Calculated properties

| formula | space group | theory | result |
|---|---|---|---|
| Ca$_2$Pt$_2$Ga$_3$Sn | Cm | DFT-r2SCAN | ε″ (interband, 0.5 eV) 47; ε″ (interband, 0.75 eV) 34; ε″ (interband, 1 eV) 30; ε″ (interband, 1.25 eV) 23; ε″ (interband, 1.5 eV) 19; ε″ (interband, 2 eV) 16 |
| Y$_3$Pt$_2$Ga$_4$ | C2/m | DFT-r2SCAN | electron occupation of the 4p subshell per gallium atom 2.3; normalized first moment of the occupied Ga 4p projected density of states about E$_F$ -2.72 eV |
| MnNbRhSe$_4$ | Cm | DFT-r2SCAN | magnetic moment 0.0 Bohr magnetons per atom |
| K$_3$DyAs$_2$S$_8$ | C2/c | r²SCAN+rVV10 | 46 component of the elastic stiffness tensor in Voigt notation 0.3 GPa |
| C$_{12}$H$_{18}$N$_6$O | C2/c | DFT-r2SCAN | bandgap (r2SCAN, SOC not included) 3.14 eV |
| colquiriite-type LiCaCrF$_6$ | - | r²SCAN + SOC | magnetocrystalline anisotropy constant 0.017 MJ/m³; magnetocrystalline anisotropy energy 0.012 meV per magnetic atom; magnetic polarization J (spin only) 0.32 T |
| NaHP$_2$O$_6$ | C2/c | DFT-r2SCAN | average Bader charge of Na 0.91 e; average Bader charge of H 0.68 e; average Bader charge of P 3.87 e; average Bader charge of O -1.56 e |
| Zr$_3$RhAl$_3$Ge$_2$ | P$\bar{6}$2m | DFT-r2SCAN | electric field gradient V$_{zz}$ at Zr 3.19 ×10²¹ V/m²; EFG asymmetry parameter η at the Zr site 0.28; modulus of the zirconium nuclear quadrupole coupling e²Qq/h 13.6 MHz; highest Zr NQR frequency 4.01 MHz; electric field gradient V$_{zz}$ at Al -2.23 ×10²¹ V/m²; EFG asymmetry parameter η at the Al site 0.35 |
| Cs$_2$BaV$_2$O$_7$ | R$\bar{3}$m | DFT-r2SCAN | atomic volume 24 A^3/atom |
| Sc3ZrN3 | I-43m | DFT-r2SCAN | volume-normalized absorption cross section of a small nanosphere in water (400–700 nm) 24 μm²/μm³; volume-normalized absorption cross section of a small nanosphere in water (700–1350 nm) 10 μm²/μm³ |
| Y$_2$Rh | Pnma | DFT-r2SCAN | avg. Im ε$_{inter}$ for λ from 800 to 2500 nm 30 |
| KIrZnH$_6$ | P312 | DFT-r2SCAN | average electron effective mass 0.85 m₀ |